Computed values

1. TaNbS4 in Pc: r²SCAN+D3(BJ) calculated bandgap 0.00 eV
2. O6PbSnSr2 in C2/m, monoclinic: LAK calculated bandgap 1.59 eV
3. Na2AgAuTe2 in Ama2: HSE06 calculated bandgap 0.42 eV
4. Cd2MgPd5 in I4/mmm, tetragonal: HISS calculated bandgap 0.00 eV
5. In2AsP in P4/mmm, +2.25% shear strain between [001] and [110]: HSE06 calculated bandgap 0.00 eV
6. La3Mn2N3P2 in I4/mmm, tetragonal: PBEsol+SOC calculated bandgap 0.00 eV
7. AgCu2Sc4Zn in R-3m, rhombohedral: HSE06 calculated bandgap 0.00 eV
8. NbMoW2Ru4Co8 in I4mm: r²SCAN calculated bandgap 0.00 eV
9. Ti7W5 in Cmmm, orthorhombic, +1.5% biaxial strain parallel to (001): PBEsol calculated bandgap 0.00 eV
10. Cu2GeTe4Zn in C2, monoclinic: r²SCAN (remark: doubtful: the gap is so narrow that the bands may be crossed or inverted) calculated bandgap 0.04 eV
11. Nb3TeI7 in P3m1: r²SCANh calculated bandgap 1.18 eV
12. B3 beryllium telluride, +2.4% [110] uniaxial strain: M08-SO calculated bandgap 4.13 eV [experiment: unstrained BeTe (F-43m): band gap = 2.8 eV]
13. α-cadmium diphosphide, external pressure of 4 GPa: HSE06 calculated bandgap 2.13 eV [experiment: CdP2 (phase not stated) at ambient pressure: band gap = 2.02 eV]
14. Ag3C6CoN6 in P-31m, trigonal: revTPSS calculated bandgap 3.13 eV
15. C4FeO4 in Ibam, orthorhombic, -1% [100] uniaxial strain: MS-PBEl calculated bandgap 2.60 eV
16. Cu2CdSiS4 in I-42m: HSE06 calculated bandgap 2.31 eV [experiment: Cu2CdSiS4 (orthorhombic, Pmn21): band gap = 2.45 eV]
17. Ge2HfNi4Si2Zr2 in Immm, orthorhombic: SOGGA calculated bandgap 0.00 eV
18. Ba3In4O9 in R32, rhombohedral: HSE06 calculated bandgap 3.06 eV
19. Cl3CoLi in Cmc21, orthorhombic: HSE06+D3(BJ) calculated bandgap 4.13 eV
20. tetramanganese nitride in Pm-3m, cubic, -1.6% [111] uniaxial strain: LDA calculated bandgap 0.00 eV
21. STe3WZr in P3m1, trigonal: HSE06 calculated bandgap 0.00 eV
22. BiIn3Ni2 in Fmm2, orthorhombic: HSE06 calculated bandgap 0.00 eV
23. Ag4AlAu4 in Cm, monoclinic, +2% biaxial strain parallel to (001): HSE06 calculated bandgap 0.00 eV
24. BeMgMn2Te4 in Cm, monoclinic, +4.5% [010] uniaxial strain: evGW@r²SCAN calculated bandgap 3.56 eV